First-principles data

orthorhombic InLaO₃ (Pnma, #62) / PBEsol / computed energy gap: 2.9 eV
ordered Ga₀.₇₅Al₀.₂₅N (R3m, #160) / GFN1-xTB (tight binding) (remark: without LO-TO splitting) / highest Γ-point phonon frequency: 526 cm^-1
CdMgGe₂P₄ (I4̄, #82), in the MgCdSi₂P₄ lattice / PBEsol / computed direct band gap: 1.222 eV
ThRb₂Cl₄IBr (Cm, #8) / PBEsol (remark: without LO-TO splitting) / highest Γ-point phonon frequency: 289 cm^-1
CdSnSeTe (P4mm, #99) / LDA / DOS near E_F (about ±0.2 eV): 0.231 states/eV per atom / ⟨v_F⟩: 6.017 10⁵ m/s / G_Hill: 22.71 GPa / polycrystalline Young's modulus (Hill): 60.26 GPa / Poisson's ratio from the Hill-averaged bulk and shear moduli: 0.327 / longitudinal wave velocity of the polycrystalline aggregate: 3.561 km s⁻¹
Al₂Au₂Sr (I4/mmm, #139) / WC / DOS near E_F (about ±0.2 eV): 0.501 states/eV per atom
Zn₄Cd₂S₃Te₃ (P3m1, #156) / LAK / hole effective mass (harmonic mean over directions): 0.359 mₑ
chalcopyrite ZnGeAs2 (I-42d), -3% uniaxial strain along [100], other dimensions held / HSE06 / computed energy gap: 1.1 eV [expt.: unstrained ZnGeAs2 (chalcopyrite, I-42d): band gap = 1.15 eV (at Γ)]
AlCaBa₂ (P4mm, #99) / MACE-MPA-0 (machine-learned potential) / formation energy from the elements: 0.0 eV per atom
Zr3TaN (Pm-3m) / SG4 / cell volume per atom: 18 Å^3/atom
1T-HfS₂ (P3̄m1, #164) / PET-OMat-S+D3(BJ) (machine-learned potential) / mean phonon thermal conductivity κ_ph at a temperature of 300 K: 11.18 W m⁻¹ K⁻¹ / lattice thermal conductivity perpendicular to the c axis at 300 K: 15.27 W m⁻¹ K⁻¹ / lattice thermal conductivity parallel to c (300 K): 3.002 W m⁻¹ K⁻¹ / average lattice thermal conductivity of the isotopically pure crystal at 300 K: 11.26 W m⁻¹ K⁻¹
TlRb₂I₃ (Immm, #71), biaxially strained by -0.75% in the (001) plane / HISS+SOC / computed energy gap: 3.8 eV
Sb₃P (P1̄, #2) / r2SCAN+D3(BJ) / cell volume per atom: 29 Å^3/atom
ordered Cs₀.₂₅K₀.₇₅Cl (Cmmm, #65) / PBEsol / bulk modulus: 17 GPa
RuLiF₆ (P312, #149), biaxially strained by -1.2% in the (0001) plane / HSE06 / cell volume per atom: 12 Å^3/atom
Ni5Sn (R32) / HSE06 / DOS near E_F (about ±0.2 eV): 0.676 states/eV per atom
Cu₃Ni₄ (R3, #146), in the Pt₄Cu₃ lattice / vdW-DF-cx / DOS near E_F (about ±0.2 eV): 1.359 states/eV per atom / spin polarization around the Fermi energy: -64.45 % / largest single-site spin moment (m_max): 0.489 μ_B
Zn₇Se₆Te (Imm2, #44) / DD-PBE0 / computed energy gap: 1.6 eV
Al₃InN₂As₂ (P3m1, #156) / HSE12 (remark: without LO-TO splitting) / highest Γ-point phonon frequency: 750 cm^-1
K₃H₂F (Immm, #71), P = 4.5 GPa / r2SCAN+D3(BJ) / computed direct band gap: 4.584 eV
WC-type ZrSe / r2SCAN / highest phonon frequency at q = 0 for the cell used in the calculation: 246.6 cm^-1
Zr2PtS6 (P-3m1), +3% uniaxial strain along [1-100] / HSE06+D3 / average transverse strain: -0.636 %
ReO3-type ZrCaF₆, biaxially strained by +0.8% in the (001) plane / AM05 / energy difference ΔE with respect to the unstrained lattice: 1.346 meV atom⁻¹ / ⟨σ_∥⟩ (tension positive): 1.353 GPa
MgBa₃O (Pm3̄m, #221), biaxially strained by -1% in the (001) plane / HSE06 (remark: without LO-TO splitting) / highest Γ-point phonon frequency: 142 cm^-1
Cd₂GeSiN₄ (I4̄, #82) / TASK / electron effective mass: 0.24 mₑ
IrCu (R-3m) / PBEsol (remark: doubtful) / resistivity ρ at 300 K: 12 uOhm cm
InZn₄La (Cmmm, #65) / PBEsol / bulk modulus: 78 GPa
TaRuVO₆ (P4₂nm, #102) / MACE-MPA-0 (machine-learned potential) / G_Hill: 75.59 GPa / polycrystalline Young's modulus (Hill): 201.2 GPa / C11: 250.3 GPa / C12: 189.8 GPa / C13: 150.9 GPa / C33: 296.6 GPa
Zn₃PbS₃Te (P3m1, #156) / HSE06 / electron effective mass: 0.81 mₑ
AlN / HSE06 / computed energy gap: 5.6 eV [expt.: band gap = 6.2 eV (wurtzite, 300 K, direct)]
HgAg₄ (Immm, #71) / HSE06 / computed energy gap: 0.0 eV
Lu₂YMgO (P4/mmm, #123), in the MgYSc₂O lattice / SCAN / DOS near E_F (about ±0.2 eV): 0.487 states/eV per atom